* Ba2OS (Pmn21): r2SCAN+rVV10 elastic modulus c11 96.7 GPa, elastic modulus c12 40.9 GPa, elastic modulus c13 29.9 GPa, elastic modulus c22 99.9 GPa, elastic modulus c23 34.5 GPa, elastic modulus c33 77.0 GPa
* SrZn2(AsO4)2 (P21/c): DFT-r2SCAN elastic modulus c11 94.3 GPa, elastic modulus c12 50.5 GPa, elastic modulus c13 55.7 GPa, elastic modulus c22 104 GPa, elastic modulus c23 45.7 GPa, elastic modulus c33 72.2 GPa
* C14H10N2O (P-1): r2SCAN+rVV10 elastic modulus c24 3.8 GPa, elastic modulus c25 -1.2 GPa, elastic modulus c26 1.1 GPa, elastic modulus c34 0.4 GPa, elastic modulus c35 -3.1 GPa, elastic modulus c36 -0.7 GPa
* CoRuTe4 (P21/c): DFT-r2SCAN elastic modulus c46 -4.9 GPa
* ScTiRuO6 (P-31c): DFT-r2SCAN elastic modulus c11 344 GPa, elastic modulus c12 151 GPa, elastic modulus c13 131 GPa, elastic modulus c33 220 GPa, elastic modulus c44 98.4 GPa, elastic modulus c15 8.3 GPa
* SrPdPtO6 (P312): DFT-r2SCAN elastic modulus c11 194 GPa, elastic modulus c12 109 GPa, elastic modulus c13 64.7 GPa, elastic modulus c33 104 GPa, elastic modulus c44 39.8 GPa, elastic modulus c15 -13.0 GPa
* Pt2CuSn4 (R-3m): DFT-r2SCAN elastic modulus c11 143 GPa, elastic modulus c12 88.5 GPa, elastic modulus c13 74.0 GPa, elastic modulus c33 187 GPa, elastic modulus c44 34.9 GPa, elastic modulus c14 -1.2 GPa
* BaSrY4O8 (Pmc21): DFT-r2SCAN elastic modulus c11 270 GPa, elastic modulus c12 86.3 GPa, elastic modulus c13 70.8 GPa, elastic modulus c22 215 GPa, elastic modulus c23 72.8 GPa, elastic modulus c33 183 GPa
* eveite (Mn2(AsO4)(OH)): r2SCAN+U elastic modulus c11 77.7 GPa, elastic modulus c12 54.5 GPa, elastic modulus c13 57.8 GPa, elastic modulus c22 151 GPa, elastic modulus c23 61.1 GPa, elastic modulus c33 129 GPa
* Ca5LaN4 (C2/m): DFT-r2SCAN elastic modulus c11 121 GPa, elastic modulus c12 34.5 GPa, elastic modulus c13 28.3 GPa, elastic modulus c22 140 GPa, elastic modulus c23 26.5 GPa, elastic modulus c33 106 GPa
* Cu5Mn2(PO4)4(OH)2 (P-1): r2SCAN+U elastic modulus c44 63.2 GPa, elastic modulus c55 58.2 GPa, elastic modulus c66 47.8 GPa, elastic modulus c14 -11.4 GPa, elastic modulus c15 -8.9 GPa, elastic modulus c16 17.7 GPa
* C28H22CuN8O6 (P-1): r2SCAN+rVV10 elastic modulus c11 54.9 GPa, elastic modulus c12 17.6 GPa, elastic modulus c13 30.6 GPa, elastic modulus c22 19.6 GPa, elastic modulus c23 12.1 GPa, elastic modulus c33 49.9 GPa